First-principles data

| Formula | Case | Method | Remark | E_ads before reaction (negative = bound) [eV] | E_rxn (separated products vs. separated reactants) [eV] | Reaction energy from separated reactants to adsorbed products, before desorption [eV] | Energy cost of desorbing the gaseous product from the surface [eV] |
|---|---|---|---|---|---|---|---|
| otherwise H-covered diamond(111) | reaction H(g) + CH3* → CH4(g) (abstraction by a radical) at a surface C atom, a neighbouring C bears H, 0.88 nm² cell | rev-vdW-DF2//r2SCAN+rVV10 | not checked against measurements | -0.03 | -1.21 | -1.33 | 0.12 |